Computed values

AuSn<sub>2</sub> (No. 166) by r2SCAN => plasma frequency 7.43 eV, rms Fermi velocity 11.3 ×10⁵ m/s, resistivity times mean free path 10.8 ×10⁻¹⁶ Ω m², lowest plasma frequency 6.49 eV, highest plasma frequency 7.86 eV, resistivity times mean free path along best axis 9.89 ×10⁻¹⁶ Ω m²
Ba<sub>2</sub>AuBi<sub>5</sub> (No. 107) by r2SCAN+rVV10 => plasma frequency 4.52 eV, rms Fermi velocity 7.47 ×10⁵ m/s, resistivity times mean free path 19.1 ×10⁻¹⁶ Ω m², lowest plasma frequency 3.31 eV, highest plasma frequency 5.02 eV, resistivity times mean free path along best axis 15.7 ×10⁻¹⁶ Ω m²
Ti<sub>2</sub>Pd<sub>3</sub>Sb (No. 12) by r2SCAN => plasma frequency 2.24 eV, rms Fermi velocity 2.02 ×10⁵ m/s, resistivity times mean free path 22.1 ×10⁻¹⁶ Ω m², lowest plasma frequency 1.88 eV, highest plasma frequency 2.50 eV, resistivity times mean free path along best axis 19.4 ×10⁻¹⁶ Ω m²
Sc<sub>4</sub>MgRu<sub>5</sub> (No. 123) by r2SCAN => plasma frequency 6.21 eV, rms Fermi velocity 5.18 ×10⁵ m/s, resistivity times mean free path 7.73 ×10⁻¹⁶ Ω m², lowest plasma frequency 4.33 eV, highest plasma frequency 6.96 eV, resistivity times mean free path along best axis 6.21 ×10⁻¹⁶ Ω m²
Fe<sub>2</sub>CoRh<sub>8</sub> (No. 12) by r2SCAN => plasma frequency 2.73 eV, rms Fermi velocity 1.97 ×10⁵ m/s, resistivity times mean free path 14.4 ×10⁻¹⁶ Ω m², lowest plasma frequency 2.35 eV, highest plasma frequency 2.94 eV, resistivity times mean free path along best axis 12.3 ×10⁻¹⁶ Ω m²
YAu<sub>2</sub>Sb (No. 160) by r2SCAN => plasma frequency 2.41 eV, rms Fermi velocity 5.18 ×10⁵ m/s, resistivity times mean free path 49.0 ×10⁻¹⁶ Ω m², lowest plasma frequency 2.06 eV, highest plasma frequency 2.98 eV, resistivity times mean free path along best axis 40.1 ×10⁻¹⁶ Ω m²
Mg3Ag3AuZn2 (P-62m) by r2SCAN => plasma frequency 6.27 eV, rms Fermi velocity 10.2 ×10⁵ m/s, resistivity times mean free path 13.7 ×10⁻¹⁶ Ω m², lowest plasma frequency 5.65 eV, highest plasma frequency 6.55 eV, resistivity times mean free path along best axis 12.9 ×10⁻¹⁶ Ω m²
V<sub>32</sub>N<sub>3</sub> (No. 10) by r2SCAN => plasma frequency 3.58 eV, rms Fermi velocity 2.39 ×10⁵ m/s, resistivity times mean free path 9.75 ×10⁻¹⁶ Ω m², lowest plasma frequency 2.27 eV, highest plasma frequency 5.27 eV, resistivity times mean free path along best axis 4.66 ×10⁻¹⁶ Ω m²
BaSrCu<sub>2</sub> (No. 187) by r2SCAN+rVV10 => plasma frequency 2.96 eV, rms Fermi velocity 4.45 ×10⁵ m/s, resistivity times mean free path 28.0 ×10⁻¹⁶ Ω m², lowest plasma frequency 2.90 eV, highest plasma frequency 3.06 eV, resistivity times mean free path along best axis 25.8 ×10⁻¹⁶ Ω m²
Ca5Mg4 (I4/mmm) by r2SCAN => plasma frequency 3.33 eV, rms Fermi velocity 4.55 ×10⁵ m/s, resistivity times mean free path 21.8 ×10⁻¹⁶ Ω m², lowest plasma frequency 3.21 eV, highest plasma frequency 3.40 eV, resistivity times mean free path along best axis 21.0 ×10⁻¹⁶ Ω m²
Y<sub>3</sub>Hf<sub>3</sub>CoTe<sub>2</sub> (No. 189) by r2SCAN => plasma frequency 2.21 eV, rms Fermi velocity 2.39 ×10⁵ m/s, resistivity times mean free path 25.6 ×10⁻¹⁶ Ω m², lowest plasma frequency 1.45 eV, highest plasma frequency 3.22 eV, resistivity times mean free path along best axis 12.2 ×10⁻¹⁶ Ω m²
Ca<sub>2</sub>Ni<sub>3</sub>RhGe<sub>4</sub> (No. 115) by r2SCAN => plasma frequency 4.28 eV, rms Fermi velocity 5.23 ×10⁵ m/s, resistivity times mean free path 14.7 ×10⁻¹⁶ Ω m², lowest plasma frequency 2.77 eV, highest plasma frequency 4.86 eV, resistivity times mean free path along best axis 11.3 ×10⁻¹⁶ Ω m²
ScPt<sub>2</sub>Cu (No. 47) by r2SCAN => plasma frequency 5.09 eV, rms Fermi velocity 7.41 ×10⁵ m/s, resistivity times mean free path 15.4 ×10⁻¹⁶ Ω m², lowest plasma frequency 4.43 eV, highest plasma frequency 5.57 eV, resistivity times mean free path along best axis 13.2 ×10⁻¹⁶ Ω m²
Co<sub>3</sub>GaGe<sub>2</sub> (No. 191) by r2SCAN => plasma frequency 3.19 eV, rms Fermi velocity 3.96 ×10⁵ m/s, resistivity times mean free path 21.3 ×10⁻¹⁶ Ω m², lowest plasma frequency 2.10 eV, highest plasma frequency 4.66 eV, resistivity times mean free path along best axis 11.0 ×10⁻¹⁶ Ω m²
La<sub>6</sub>Sn<sub>2</sub>CO (No. 225) by r2SCAN => plasma frequency 3.37 eV, rms Fermi velocity 4.47 ×10⁵ m/s, resistivity times mean free path 20.1 ×10⁻¹⁶ Ω m²
Hf<sub>3</sub>Zr<sub>3</sub>TaN<sub>8</sub> (No. 166) by r2SCAN => plasma frequency 4.84 eV, rms Fermi velocity 6.49 ×10⁵ m/s, resistivity times mean free path 14.8 ×10⁻¹⁶ Ω m²
Zr<sub>2</sub>FeNiIr<sub>2</sub>Al<sub>2</sub> (No. 115) by r2SCAN => plasma frequency 3.69 eV, rms Fermi velocity 4.49 ×10⁵ m/s, resistivity times mean free path 17.0 ×10⁻¹⁶ Ω m², lowest plasma frequency 2.89 eV, highest plasma frequency 4.03 eV, resistivity times mean free path along best axis 14.5 ×10⁻¹⁶ Ω m²
BaRhPdSi<sub>2</sub> (No. 119) by r2SCAN => plasma frequency 4.00 eV, rms Fermi velocity 4.46 ×10⁵ m/s, resistivity times mean free path 14.8 ×10⁻¹⁶ Ω m², lowest plasma frequency 2.92 eV, highest plasma frequency 4.44 eV, resistivity times mean free path along best axis 11.7 ×10⁻¹⁶ Ω m²
Ba<sub>2</sub>Pd<sub>6</sub>BiAs (No. 166) by r2SCAN => plasma frequency 2.71 eV, rms Fermi velocity 3.46 ×10⁵ m/s, resistivity times mean free path 25.4 ×10⁻¹⁶ Ω m², lowest plasma frequency 2.20 eV, highest plasma frequency 2.93 eV, resistivity times mean free path along best axis 22.5 ×10⁻¹⁶ Ω m²
AgRh2F11 (I4/mcm) by r2SCAN => plasma frequency 0.52 eV, rms Fermi velocity 0.60 ×10⁵ m/s, resistivity times mean free path 113 ×10⁻¹⁶ Ω m², lowest plasma frequency 0.47 eV, highest plasma frequency 0.55 eV, resistivity times mean free path along best axis 106 ×10⁻¹⁶ Ω m²
TaFeRuIr (Pmmm) by r2SCAN => plasma frequency 4.35 eV, rms Fermi velocity 4.21 ×10⁵ m/s, resistivity times mean free path 12.1 ×10⁻¹⁶ Ω m², lowest plasma frequency 3.96 eV, highest plasma frequency 4.65 eV, resistivity times mean free path along best axis 10.4 ×10⁻¹⁶ Ω m²
Sc2Ni17 (R-3m) by r2SCAN => plasma frequency 3.32 eV, rms Fermi velocity 2.11 ×10⁵ m/s, resistivity times mean free path 13.5 ×10⁻¹⁶ Ω m², lowest plasma frequency 3.23 eV, highest plasma frequency 3.49 eV, resistivity times mean free path along best axis 12.2 ×10⁻¹⁶ Ω m²
BaCoIn<sub>6</sub> (No. 123) by r2SCAN => plasma frequency 3.76 eV, rms Fermi velocity 7.49 ×10⁵ m/s, resistivity times mean free path 27.7 ×10⁻¹⁶ Ω m², lowest plasma frequency 3.44 eV, highest plasma frequency 3.91 eV, resistivity times mean free path along best axis 26.2 ×10⁻¹⁶ Ω m²
La<sub>4</sub>Bi<sub>2</sub>N (No. 11) by r2SCAN+rVV10 => plasma frequency 1.45 eV, rms Fermi velocity 2.12 ×10⁵ m/s, resistivity times mean free path 53.6 ×10⁻¹⁶ Ω m², lowest plasma frequency 0.89 eV, highest plasma frequency 2.11 eV, resistivity times mean free path along best axis 26.9 ×10⁻¹⁶ Ω m²
Ta<sub>2</sub>RhAu (No. 99) by r2SCAN => plasma frequency 4.25 eV, rms Fermi velocity 4.74 ×10⁵ m/s, resistivity times mean free path 13.6 ×10⁻¹⁶ Ω m², lowest plasma frequency 2.63 eV, highest plasma frequency 4.86 eV, resistivity times mean free path along best axis 10.5 ×10⁻¹⁶ Ω m²
Nb2V3Rh (P63/mmc) by r2SCAN => plasma frequency 3.04 eV, rms Fermi velocity 2.45 ×10⁵ m/s, resistivity times mean free path 14.3 ×10⁻¹⁶ Ω m², lowest plasma frequency 2.47 eV, highest plasma frequency 3.94 eV, resistivity times mean free path along best axis 8.77 ×10⁻¹⁶ Ω m²
ScCuBeP2 (P3m1) by r2SCAN => plasma frequency 0.88 eV, rms Fermi velocity 2.89 ×10⁵ m/s, resistivity times mean free path 191 ×10⁻¹⁶ Ω m², lowest plasma frequency 0.88 eV, highest plasma frequency 0.89 eV, resistivity times mean free path along best axis 185 ×10⁻¹⁶ Ω m²
CePt<sub>2</sub>GaSi (No. 129) by r2SCAN => plasma frequency 3.71 eV, rms Fermi velocity 4.01 ×10⁵ m/s, resistivity times mean free path 15.5 ×10⁻¹⁶ Ω m², lowest plasma frequency 2.34 eV, highest plasma frequency 4.23 eV, resistivity times mean free path along best axis 12.2 ×10⁻¹⁶ Ω m²
Ba<sub>2</sub>Ag<sub>4</sub>InGe<sub>3</sub> (No. 115) by r2SCAN => plasma frequency 4.40 eV, rms Fermi velocity 6.18 ×10⁵ m/s, resistivity times mean free path 16.3 ×10⁻¹⁶ Ω m², lowest plasma frequency 3.47 eV, highest plasma frequency 4.79 eV, resistivity times mean free path along best axis 13.8 ×10⁻¹⁶ Ω m²
Pd<sub>12</sub>CuAu<sub>3</sub> (No. 123) by r2SCAN => plasma frequency 5.45 eV, rms Fermi velocity 4.20 ×10⁵ m/s, resistivity times mean free path 8.90 ×10⁻¹⁶ Ω m², lowest plasma frequency 5.19 eV, highest plasma frequency 5.58 eV, resistivity times mean free path along best axis 8.51 ×10⁻¹⁶ Ω m²
La<sub>2</sub>MgZn<sub>6</sub> (No. 164) by r2SCAN => plasma frequency 4.47 eV, rms Fermi velocity 4.87 ×10⁵ m/s, resistivity times mean free path 13.2 ×10⁻¹⁶ Ω m², lowest plasma frequency 4.43 eV, highest plasma frequency 4.53 eV, resistivity times mean free path along best axis 12.3 ×10⁻¹⁶ Ω m²
TiCrAs (No. 189) by r2SCAN => plasma frequency 1.96 eV, rms Fermi velocity 1.76 ×10⁵ m/s, resistivity times mean free path 26.7 ×10⁻¹⁶ Ω m², lowest plasma frequency 1.57 eV, highest plasma frequency 2.56 eV, resistivity times mean free path along best axis 16.7 ×10⁻¹⁶ Ω m²